Computed values

AMSET (on r²SCAN's bands) run on Na3LaBi2Se6 (C2/m), light: 520, lifetime: 1, gap: HSE06, bands: semilocal finished: mobility of electrons in the cell = 4.8 cm²/(V s), mobility of holes in the cell = 13.1 cm²/(V s)